First-principles data

With r2SCAN (on a learned potential's structures, which DFT didn't relax again where its forces were small, with any size correction from that potential's own relaxations), we obtain for β-bismuth fluoride (ion: F, by: vacancy, directions: 3) (remark: here with no correction for the supercell's size) a migration barrier for F by vacancies in all three directions of 0.33 eV.